Computed values

With DFT (r2SCAN), we obtain for Nb1 Ta6 Ti1 (space group Amm2, No. 38) a Ti 3d PDOS at EF (states/eV/Ti atom) of 1.60, a Ta 5d PDOS at EF (states/eV/Ta atom) of 1.10 and a Nb 4d PDOS at EF (states/eV/Nb atom) of 1.14.
With DFT (r2SCAN), we obtain for Ag1 Fe4 Pd5 (space group P4/mmm, No. 123) an average imaginary part of the interband relative permittivity (800–2500 nm) of 26.
With DFT (r2SCAN), we obtain for Cu1 Rh2 Sc4 Zn1 (space group R-3m, No. 166) a mean atomic volume of 17.1 Å3/atom.
With DFT (r2SCAN), we obtain for Lu3 O24 Y13 (space group C2, No. 5) an average Bader charge of Lu of 2.18 e, an average Bader charge of Y of 2.21 e and an average Bader charge of O of -1.47 e.
With DFT (r2SCAN), we obtain for Sr5Mg2 (space group C2/c) a magnetic moment of 0.00 μB/atom.
Calculations on Bi2 Sb3 (space group Cm, No. 8) with r2SCAN+rVV10 yield a bulk elastic modulus of 38 GPa.
Calculations on Y1 Zr1 (space group Pbcm, No. 57) with DFT (r2SCAN) yield a bulk elastic modulus of 54 GPa.
With r2SCAN shifted to the HSE06 gap, we obtain for B1 K1 S2 (space group R-3c, No. 167) a refractive index at 589 nm (E ⊥ c) of 2.10 and a real part of the refractive index for E ∥ c at 589 nm of 1.70.
Calculations on Hf3 Re2 Zn1 (space group P4/mmm, No. 123) with DFT (r2SCAN) yield an unscreened plasma energy of the conduction electrons of 4.50 eV, a smallest principal value of unscreened ħω_p of 4.22 eV, a lowest plasmon frequency of 15.60 eV, a solar absorptance at zero transmittance of 50 %, a luminous transmittance T_lum for a 10 nm thin film of 29 % and a hyperbolic bandwidth of 0.00 eV.
Calculations on Ca2Rh3AlSi4 (space group P-4m2) with DFT (r2SCAN) yield an average Bader charge of Ca of 1.39 e, an average Bader charge of Rh of -1.43 e, an average Bader charge of Al of 1.84 e and an average Bader charge of Si of -0.08 e.
Calculations on FePO4·2H2O (space group P21/c) with r2SCAN+U yield a per-atom electron population of the occupied Fe(3d) states of 5.6, a centre of gravity of the occupied Fe 3d states with respect to the top of the valence band of -5.56 eV, a per-atom electron population of the occupied H(1s) states of 0.3, a centre of gravity of the occupied H 1s states with respect to the top of the valence band of -6.80 eV, a per-atom electron population of the occupied P(3p) states of 1.0 and a centre of gravity of the occupied P 3p states with respect to the top of the valence band of -4.79 eV.
With r2SCAN+rVV10, we obtain for La4Bi2SbN2 (space group C2/m) a per-atom electron population of the occupied Bi(6p) states of 3.6, an occupied Bi 6p band center relative to the Fermi level of -1.52 eV, a per-atom electron population of the occupied Sb(5s) states of 1.6, an occupied Sb 5s band center relative to the Fermi level of -8.69 eV, a per-atom electron population of the occupied Sb(5p) states of 3.4 and an occupied Sb 5p band center relative to the Fermi level of -2.07 eV.
Calculations on Al3 Eu2 Ni2 (space group C2/m, No. 12) with DFT (r2SCAN) yield an average Bader charge of Eu of 1.12 e, an average Bader charge of Ni of -2.29 e and an average Bader charge of Al of 0.79 e.
Calculations on H9 Ir2 Rb3 (space group P6_3/mmc, No. 194) with r2SCAN shifted to the HSE06 gap yield a threshold energy for direct absorption of 1 per micrometer of 3.65 eV, a calculated E_onset − Eg of 0.14 eV, a threshold energy for direct absorption of 10 per micrometer of 5.49 eV, an α_dir(589 nm) of 0.00 per μm and a theoretical maximum power conversion efficiency of a 0.5 μm thick solar cell from direct absorption of 0.7 %.
Calculations on C15H20Cl2SiZr (space group P-1, No. 2) with r2SCAN + spin-orbit coupling yield a hole-band spin splitting of 0.00 meV, an α (VB spin splitting) of 0.00 eV Å, a conduction-band spin splitting of 0.00 meV and a linear spin-splitting coefficient of the conduction band of 0.00 eV Å.
With DFT (r2SCAN), we obtain for Mg3BN3 (space group P63/mmc) a density-of-states mass of conduction electrons of 0.36 m0, a Nc at 300 K of 5.4e+18 per cm³, a gap to the next-higher conduction band of 0.33 eV, a valence-band hole effective mass of 3.2 m0, a mdh* of 6.7 m0 and an effective DOS Nv (T = 300 K) of 4.4e+20 per cm³.